Calculated properties

Crystal & Space group & Theory & Result & experiment \\
\hline
Ag3VSe3S & R3m & r²SCAN & refractive index n$_{⊥}$ for polarisation normal to c 2.450; refractive index n$_{c}$ (E ∥ c) 2.503 & - \\
AgMg$_{2}$AlTe$_{4}$ & I$\bar{4}$2m & r²SCAN and r²SCAN+rVV10 & refractive index n$_{⊥}$ for polarisation normal to c 2.477; refractive index n$_{c}$ (E ∥ c) 2.429 & - \\
ZnInGaTe$_{4}$ & I$\bar{4}$ & r²SCAN & refractive index n$_{⊥}$ for polarisation normal to c 3.017; refractive index n$_{c}$ (E ∥ c) 2.975 & - \\
C$_{7}$H$_{3}$N$_{2}$NaO$_{6}$ & P3$_{1}$21 & r²SCAN & refractive index n$_{⊥}$ for polarisation normal to c 1.664; refractive index n$_{c}$ (E ∥ c) 1.692 & - \\
Ag2MgSiS4 & I-42m & r²SCAN & refractive index n$_{⊥}$ for polarisation normal to c 2.248; refractive index n$_{c}$ (E ∥ c) 2.393 & - \\
zinc cyanamide (ZnCN$_{2}$) & I$\bar{4}$2d & r²SCAN & refractive index n$_{⊥}$ for polarisation normal to c 1.702; refractive index n$_{c}$ (E ∥ c) 2.148 & - \\
Ga$_{2}$TiO$_{5}$ & P2$_{1}$ & r²SCAN & index of refraction (polarization at polar angle 22° from z, azimuth 180° from x) 2.065; refractive index for polarisation parallel to the b-axis 2.080; index of refraction (polarization at polar angle 68° from z, azimuth 0° from x) 2.088 & - \\
Nb$_{9}$O$_{21}$(PO$_{4}$) & I$\bar{4}$ & r²SCAN & refractive index n$_{⊥}$ for polarisation normal to c 2.223; refractive index n$_{c}$ (E ∥ c) 2.252 & - \\
Cu$_{2}$Al$_{2}$Te$_{3}$Se & C2 & r²SCAN and r²SCAN+rVV10 & index of refraction (polarization at polar angle 27° from z, azimuth 0° from x) 2.865; refractive index for polarisation parallel to the b-axis 2.868; index of refraction (polarization at polar angle 63° from z, azimuth 180° from x) 2.884 & - \\
Ag$_{2}$CuAsO$_{4}$ & P1 & r²SCAN & index of refraction (polarization at polar angle 28° from z, azimuth −83° from x) 2.424; index of refraction (polarization at polar angle 76° from z, azimuth 34° from x) 2.493; index of refraction (polarization at polar angle 66° from z, azimuth 130° from x) 2.598 & - \\
calcium sulfate (CaSO$_{4}$) & P6$_{4}$22 & r²SCAN & refractive index n$_{⊥}$ for polarisation normal to c 1.507; refractive index n$_{c}$ (E ∥ c) 1.574 & refractive index = 1.505 (at 589 nm, in the basal plane, uniaxial form), refractive index = 1.548 (γ (soluble anhydrite), hexagonal, at 589 nm, along c, may retain under 0.05 H2O) \\
MgCdSe2 & Cm & r²SCAN and r²SCAN+rVV10 & index of refraction (polarization at polar angle 61° from z, azimuth 0° from x) 2.267; index of refraction (polarization at polar angle 29° from z, azimuth 180° from x) 2.272; refractive index for polarisation parallel to the b-axis 2.282 & - \\
Ba$_{2}$ZnHfS$_{5}$ & Cmc2$_{1}$ & r²SCAN and r²SCAN+rVV10 & n (E ∥ a) 2.505; refractive index for polarisation parallel to the b-axis 2.379; refractive index n$_{c}$ (E ∥ c) 2.275 & - \\
LiY(BH4)4 & P-42m & r²SCAN and r²SCAN+rVV10 & refractive index n$_{⊥}$ for polarisation normal to c 1.612; refractive index n$_{c}$ (E ∥ c) 1.539 & - \\
Rb$_{2}$Se$_{2}$ & P$\bar{6}$2m & r²SCAN & refractive index n$_{⊥}$ for polarisation normal to c 1.715; refractive index n$_{c}$ (E ∥ c) 1.997 & - \\
Ge$_{3}$(PO$_{4}$)F$_{3}$ & R3 & r²SCAN & refractive index n$_{⊥}$ for polarisation normal to c 1.733; refractive index n$_{c}$ (E ∥ c) 1.748 & - \\
Cu2Ga2TeS3 & C2 & r²SCAN & index of refraction (polarization at polar angle 23° from z, azimuth 180° from x) 2.915; refractive index for polarisation parallel to the b-axis 2.921; index of refraction (polarization at polar angle 67° from z, azimuth 0° from x) 2.941 & - \\
monoclinic HgBeTe₂ & Cm & r²SCAN and r²SCAN+rVV10 & index of refraction (polarization at polar angle 80° from z, azimuth 0° from x) 3.013; refractive index for polarisation parallel to the b-axis 3.068; refractive index n$_{c}$ (E ∥ c) 3.181 & - \\
GeSi$_{7}$O$_{16}$ & P3$_{1}$21 & r²SCAN & refractive index n$_{⊥}$ for polarisation normal to c 1.560; refractive index n$_{c}$ (E ∥ c) 1.569 & - \\
γ-indium(III) selenide & P6$_{1}$ & r²SCAN and r²SCAN+rVV10 & refractive index n$_{⊥}$ for polarisation normal to c 2.620; refractive index n$_{c}$ (E ∥ c) 2.588 & - \\
Sn3GeS4 & Pm & r²SCAN & index of refraction (polarization at polar angle 79° from z, azimuth 180° from x) 3.341; index of refraction (polarization at polar angle 11° from z, azimuth 0° from x) 3.528; refractive index for polarisation parallel to the b-axis 3.602 & - \\
AgAuAl$_{2}$Te$_{4}$ & I$\bar{4}$2m & r²SCAN and r²SCAN+rVV10 & refractive index n$_{⊥}$ for polarisation normal to c 2.944; refractive index n$_{c}$ (E ∥ c) 3.049 & - \\
RbPbIO$_{6}$ & P6$_{3}$22 & r²SCAN & refractive index n$_{⊥}$ for polarisation normal to c 1.899; refractive index n$_{c}$ (E ∥ c) 1.546 & - \\
lithium dihydrogen phosphite (LiH$_{2}$PO$_{3}$) & Pna2$_{1}$ & r²SCAN & n (E ∥ a) 1.524; refractive index for polarisation parallel to the b-axis 1.540; refractive index n$_{c}$ (E ∥ c) 1.520 & LiH2PO3 (phase not stated): refractive index = 1.571 (single crystal, at 1060 nm, greatest principal value), refractive index = 1.555 (single crystal, at 1060 nm, least principal value) \\